Simulation summary

Compound; Space group; Case; Method; Result
Ca4Ni4Ge3; Cmcm; (001) surface, ending in Ca over Ni; r2SCAN; work function 2.8 eV
monoclinic C2H5NaO6P2Zn; P2_1/c; oxygen-site sulfur (S_O), at (0.43, 0.08, 0.14) on a 4e lattice site; r²SCAN+rVV10 with HSE06 band edges; "zero phonon line (electron capture at charge +1) 5.73 eV; relaxation energy (electron capture at charge +1) 0.98 eV; mean phonon energy (electron capture at charge +1) 88 meV; lower bound on the Huang Rhys factor (electron capture at charge +1) 11.1; classical barrier to nonradiative capture (electron capture at charge +1) 5.74 eV; emission peak if radiative (electron capture at charge +1) 4.75 eV"